Computed values

HSE06 predicts that Re on the Hf site in monoclinic hafnium(IV) oxide (P2₁/c, no. 14) (overall spin moment 2 μB when the defect charge is +1, 3 μB when it is 0) (remark: a lower electronic state was found; such barriers missed their lab check, and real ones can be far lower) has a classical electron-capture energy barrier from the crossing of the configuration-coordinate curves, initial charge +1 of 0.26 eV and an activation barrier for capture of an electron at charge +1, Marcus model of 0.22 eV.
HISS gives N on the O site in indium gallium zinc oxide (InGaZnO₄) (P2/m, no. 10) (ordered-cation cell, O site, neighbours 2 Ga + 2 Zn, d_avg = 1.99 Å, M = 1 μB (q = +2), M = 2 μB (q = +1), metastable at q = +1) (remark: one charge is never the lowest (negative U); such barriers missed their lab check, and real ones can be far lower) a ΔEb for hole capture, q = +1 (classical, from potential energy curves along the configuration coordinate) of 1.39 eV.
HSE06 predicts that Na on the Ga site in gallium mononitride (GaN) (overall spin moment 3 μB when the defect charge is +1, 2 μB when it is 0) (remark: the spin is unsure; from an extrapolated curve; such barriers missed their lab check, and real ones can be far lower) has a ΔEb for hole capture, q = 0 (classical, from potential energy curves along the configuration coordinate) of 0.00 eV.
r²SCAN gives Rh on Si's site in 4H-SiC (P63mc) (on the hexagonal site of Si, net spin 0 μB at charge +1 and 1 μB at charge 0) (remark: from an extrapolated curve; such barriers missed their lab check, and real ones can be far lower) a classical electron-capture energy barrier from the crossing of the configuration-coordinate curves, initial charge +1 of 0.91 eV.
r²SCAN gives Sb on the N site in β-trisilicon tetranitride (3-fold Si-coordinated N site, mean distance 1.74 Å, total magnetic moment 0 μB for q = +4 and 1 μB for q = +3) (remark: it has rearranged away from the named sites; an unsure charge correction; one charge would lose its carrier to a band; such barriers missed their lab check, and real ones can be far lower) a ΔEb for hole capture, q = +3 (classical, from potential energy curves along the configuration coordinate) of 0.55 eV and a Marcus barrier height for hole trapping at the defect with charge +3 of 0.54 eV.
HISS gives W on the Zr site in monoclinic zirconium(IV) oxide (P2₁/c, no. 14) (overall spin moment 2 μB when the defect charge is 0, 3 μB when it is -1) (remark: from an extrapolated curve; such barriers missed their lab check, and real ones can be far lower) a classical electron-capture energy barrier from the crossing of the configuration-coordinate curves, initial charge 0 of 0.10 eV and an activation barrier for capture of an electron at charge 0, Marcus model of 0.08 eV.
HISS predicts that Mg on Ga's site in beta-Ga2O3 (C2/m) (on the Ga site with 6 O neighbours at a mean 2.00 Å, net spin 1 μB at charge 0 and 0 μB at charge -1) (remark: this level is far from its measurements; such barriers missed their lab check, and real ones can be far lower) has a classical electron-capture energy barrier from the crossing of the configuration-coordinate curves, initial charge 0 of 0.97 eV and an activation barrier for capture of an electron at charge 0, Marcus model of 1.08 eV.
r²SCAN gives a complex of Mg on the Si site and Sn on the Si site in α-quartz silicon(IV) oxide (P3₂21, no. 154) (overall spin moment 0 μB when the defect charge is 0, 1 μB when it is -1) (remark: it has rearranged away from the named sites; a lower electronic state was found; one vibration describes it poorly; such barriers missed their lab check, and real ones can be far lower) a classical electron-capture energy barrier from the crossing of the configuration-coordinate curves, initial charge 0 of 0.22 eV, an activation barrier for capture of an electron at charge 0, Marcus model of 0.20 eV, a ΔEb for hole capture, q = -1 (classical, from potential energy curves along the configuration coordinate) of 0.00 eV and a Marcus barrier height for hole trapping at the defect with charge -1 of 0.06 eV.